Calculated properties

With GGA-PBEsol, we obtain for Y2IrPdC (P4/mmm) an elastic constant C33 of 483.1 GPa, an elastic constant C44 of 33.07 GPa, a Drude plasma energy (mean over directions) of 4.768 eV, a Drude plasma energy (in the basal plane) of 3.689 eV, a Drude plasma energy (along c) of 6.401 eV and a resistivity times mean free path, ρλ (mean over directions) of 14.21 10⁻¹⁶ Ω m².
With GGA-PBEsol, we obtain for Hg3Mg5S5Se3 (P3m1, No. 156) an elastic constant C33 of 81.38 GPa, an elastic constant C44 of 13.92 GPa, a Poisson's ratio (Hill average) of 0.366, a longitudinal speed of sound in a polycrystal of 4.002 km/s, a transverse speed of sound in a polycrystal of 1.839 km/s and an elastic Debye temperature of 211.3 K.
Calculations on Al2BeN4Si (I-42m, No. 121) with GGA-PBEsol yield an elastic constant C33 of 337.4 GPa, an elastic constant C44 of 194.3 GPa, a Poisson's ratio (Hill average) of 0.234, a longitudinal speed of sound in a polycrystal of 11.03 km/s, a transverse speed of sound in a polycrystal of 6.501 km/s and an elastic Debye temperature of 1015 K.
Calculations on Nb2Rh3V (P4/mmm, No. 123) with GGA-PBEsol yield an elastic constant C33 of 395.6 GPa, an elastic constant C44 of 120.7 GPa, a Poisson's ratio (Hill average) of 0.334, a longitudinal speed of sound in a polycrystal of 5.987 km/s, a transverse speed of sound in a polycrystal of 2.988 km/s and an elastic Debye temperature of 408.4 K.
Calculations on Ta2PtCu3 (R-3m) with GGA-PBEsol yield an elastic constant C33 of 351.2 GPa, an elastic constant C44 of 113.7 GPa, a Poisson's ratio (Hill average) of 0.334, a longitudinal speed of sound in a polycrystal of 4.780 km/s, a transverse speed of sound in a polycrystal of 2.389 km/s and an elastic Debye temperature of 331.5 K.
With GGA-PBEsol, we obtain for AgCuGa2O4 (P-6m2, No. 187) an elastic constant C33 of 465.0 GPa, an elastic constant C44 of 20.92 GPa and a Poisson's ratio (Hill average) of 0.349.
Calculations on Sc2Te (I4/mmm) with BEEF-vdW yield an elastic constant C33 of 120.3 GPa, an elastic constant C44 of 27.02 GPa, a Poisson's ratio (Hill average) of 0.302, a longitudinal speed of sound in a polycrystal of 4.562 km/s, a transverse speed of sound in a polycrystal of 2.428 km/s and an elastic Debye temperature of 284.4 K.
With HISS+SOC, we obtain for BiCa2K2Sb (P4mm, No. 99) an elastic constant C33 of 31.51 GPa, an elastic constant C44 of 6.33 GPa, a Poisson's ratio (Hill average) of 0.278, a longitudinal speed of sound in a polycrystal of 3.068 km/s, a transverse speed of sound in a polycrystal of 1.701 km/s and an elastic Debye temperature of 164.6 K.
Calculations on HfZrN2O (I4mm) with GGA-PBEsol yield an elastic constant C33 of 278.2 GPa, an elastic constant C44 of 19.20 GPa, a Poisson's ratio (Hill average) of 0.384, a longitudinal speed of sound in a polycrystal of 6.016 km/s, a transverse speed of sound in a polycrystal of 2.610 km/s and an elastic Debye temperature of 339.5 K.
With GGA-PBEsol, we obtain for LuZr3In2 (P-3m1) an elastic constant C33 of 170.9 GPa, an elastic constant C44 of 43.24 GPa, a Poisson's ratio (Hill average) of 0.290, a longitudinal speed of sound in a polycrystal of 4.302 km/s, a transverse speed of sound in a polycrystal of 2.338 km/s and an elastic Debye temperature of 275.6 K.
Calculations on CCdNb2 (P6_3/mmc, No. 194) with GGA-PBEsol yield an elastic constant C33 of 256.6 GPa, an elastic constant C44 of 87.86 GPa, a Poisson's ratio (Hill average) of 0.261, a longitudinal speed of sound in a polycrystal of 5.860 km/s, a transverse speed of sound in a polycrystal of 3.333 km/s and an elastic Debye temperature of 443.2 K.
Calculations on LiN2Ta (I-42d, No. 122) with GGA-PBEsol yield an elastic constant C33 of 150.9 GPa, an elastic constant C44 of 58.70 GPa, a Poisson's ratio (Hill average) of 0.270, a longitudinal speed of sound in a polycrystal of 4.453 km/s, a transverse speed of sound in a polycrystal of 2.499 km/s and an elastic Debye temperature of 352.3 K.
With r²SCAN, we obtain for Lu2Ni2Te (P-6m2, No. 187) an elastic constant C33 of 132.7 GPa, an elastic constant C44 of 34.70 GPa, a Poisson's ratio (Hill average) of 0.342, a longitudinal speed of sound in a polycrystal of 3.712 km/s, a transverse speed of sound in a polycrystal of 1.818 km/s and an elastic Debye temperature of 220.2 K.
With HSE, we obtain for AlIn2Lu (P4/mmm, No. 123) an elastic constant C33 of 107.2 GPa, an elastic constant C44 of 33.03 GPa, a Poisson's ratio (Hill average) of 0.267, a longitudinal speed of sound in a polycrystal of 3.709 km/s, a transverse speed of sound in a polycrystal of 2.091 km/s and an elastic Debye temperature of 246.5 K.
Calculations on Co2Si3Ta (P-4m2, No. 115) with HSE yield an elastic constant C33 of 339.5 GPa, an elastic constant C44 of 95.74 GPa, a Poisson's ratio (Hill average) of 0.307, a longitudinal speed of sound in a polycrystal of 6.449 km/s, a transverse speed of sound in a polycrystal of 3.400 km/s and an elastic Debye temperature of 473.1 K.
With GGA-PBEsol, we obtain for Ag2GaInO4 (P-3m1, No. 164) an elastic constant C33 of 379.7 GPa, an elastic constant C44 of 12.48 GPa and a Poisson's ratio (Hill average) of 0.379.
With GGA-PBEsol, we obtain for AgBaSi3 (I4mm, No. 107) an elastic constant C33 of 119.2 GPa, an elastic constant C44 of 61.82 GPa, a Drude plasma energy (mean over directions) of 4.988 eV, a Drude plasma energy (in the basal plane) of 5.857 eV, a Drude plasma energy (along c) of 2.453 eV and a resistivity times mean free path, ρλ (mean over directions) of 19.22 10⁻¹⁶ Ω m².
With GGA-PBEsol, we obtain for AsNaSe2 (R-3m, No. 166) an elastic constant C33 of 66.17 GPa, an elastic constant C44 of 25.41 GPa, a Poisson's ratio (Hill average) of 0.246, a longitudinal speed of sound in a polycrystal of 4.170 km/s, a transverse speed of sound in a polycrystal of 2.421 km/s and an elastic Debye temperature of 282.8 K.
With SOGGA, we obtain for YSc2InN4 (P4/mmm) an elastic constant C33 of 357.4 GPa, an elastic constant C44 of 134.4 GPa, a Poisson's ratio (Hill average) of 0.220, a longitudinal speed of sound in a polycrystal of 7.895 km/s, a transverse speed of sound in a polycrystal of 4.730 km/s and an elastic Debye temperature of 674.2 K.
With GGA-PBEsol, we obtain for IrV8 (I4/mmm, No. 139) an elastic constant C33 of 332.4 GPa, an elastic constant C44 of 59.96 GPa, a Poisson's ratio (Hill average) of 0.369, a longitudinal speed of sound in a polycrystal of 6.022 km/s, a transverse speed of sound in a polycrystal of 2.741 km/s and an elastic Debye temperature of 391.6 K.
With GGA-PBEsol, we obtain for HfInNY2 (P4/mmm, No. 123) an elastic constant C33 of 257.4 GPa, an elastic constant C44 of 72.35 GPa, a Drude plasma energy (mean over directions) of 3.955 eV, a Drude plasma energy (in the basal plane) of 4.174 eV, a Drude plasma energy (along c) of 3.474 eV and a resistivity times mean free path, ρλ (mean over directions) of 13.62 10⁻¹⁶ Ω m².
With r²SCAN, we obtain for As2Ge2TiZr (P4mm, No. 99) an elastic constant C33 of 236.1 GPa, an elastic constant C44 of 56.54 GPa, a Poisson's ratio (Hill average) of 0.229, a longitudinal speed of sound in a polycrystal of 5.746 km/s, a transverse speed of sound in a polycrystal of 3.408 km/s and an elastic Debye temperature of 430.6 K.
Calculations on CInTaW (P-6m2, No. 187) with HSE yield an elastic constant C33 of 305.3 GPa, an elastic constant C44 of 106.0 GPa, a Poisson's ratio (Hill average) of 0.283, a longitudinal speed of sound in a polycrystal of 4.876 km/s, a transverse speed of sound in a polycrystal of 2.683 km/s and an elastic Debye temperature of 360.6 K.
With HSE, we obtain for AuIrTi4 (P4/mmm, No. 123) an elastic constant C33 of 209.9 GPa, an elastic constant C44 of 121.9 GPa, a Poisson's ratio (Hill average) of 0.273, a longitudinal speed of sound in a polycrystal of 5.445 km/s, a transverse speed of sound in a polycrystal of 3.041 km/s and an elastic Debye temperature of 399.6 K.
Calculations on As2STe2 (R-3m, No. 166) with LDA yield an elastic constant C33 of 42.94 GPa, an elastic constant C44 of 19.01 GPa and a Poisson's ratio (Hill average) of 0.238.
With GGA-PBEsol, we obtain for CuPd2Sn2 (P-3m1, No. 164) an elastic constant C33 of 202.9 GPa, an elastic constant C44 of 41.57 GPa, a Poisson's ratio (Hill average) of 0.369, a longitudinal speed of sound in a polycrystal of 4.126 km/s, a transverse speed of sound in a polycrystal of 1.877 km/s and an elastic Debye temperature of 239.9 K.
Calculations on GeSSe5Ti2 (P3m1, No. 156) with rVV10 yield an elastic constant C33 of 41.44 GPa, an elastic constant C44 of 10.50 GPa and a Poisson's ratio (Hill average) of 0.280.
With GGA-PBEsol, we obtain for Ge2NiSrZn (I4mm, No. 107) an elastic constant C33 of 121.4 GPa, an elastic constant C44 of 36.96 GPa, a Drude plasma energy (mean over directions) of 5.115 eV, a Drude plasma energy (in the basal plane) of 5.468 eV, a Drude plasma energy (along c) of 4.323 eV and a resistivity times mean free path, ρλ (mean over directions) of 12.45 10⁻¹⁶ Ω m².
With HSEsol, we obtain for SSiY2 (P4/mmm, No. 123) an elastic constant C33 of 223.6 GPa, an elastic constant C44 of 44.55 GPa, a Poisson's ratio (Hill average) of 0.229, a longitudinal speed of sound in a polycrystal of 6.029 km/s, a transverse speed of sound in a polycrystal of 3.576 km/s and an elastic Debye temperature of 418.4 K.
Calculations on Pb6SSe4Te (P3m1, No. 156) with GGA-PBEsol yield an elastic constant C33 of 75.31 GPa, an elastic constant C44 of 47.65 GPa, a Poisson's ratio (Hill average) of 0.262, a longitudinal speed of sound in a polycrystal of 3.343 km/s, a transverse speed of sound in a polycrystal of 1.898 km/s and an elastic Debye temperature of 205.2 K.
Calculations on Cd4O5Zn (I4, No. 79) with GGA-PBEsol yield an elastic constant C33 of 166.5 GPa, an elastic constant C44 of 50.16 GPa, a Poisson's ratio (Hill average) of 0.350, a longitudinal speed of sound in a polycrystal of 5.057 km/s, a transverse speed of sound in a polycrystal of 2.428 km/s and an elastic Debye temperature of 352.1 K.
With GGA-PBEsol, we obtain for AuCa2Zn3 (R-3m, No. 166) an elastic constant C33 of 111.8 GPa, an elastic constant C44 of 31.18 GPa, a Drude plasma energy (mean over directions) of 5.922 eV, a Drude plasma energy (in the basal plane) of 6.016 eV, a Drude plasma energy (along c) of 5.729 eV and a resistivity times mean free path, ρλ (mean over directions) of 10.99 10⁻¹⁶ Ω m².